1. PtCu3 (space group P2/m), (100) surface, 12.6 Å film: DFT (LDA) work function φ 5.27 eV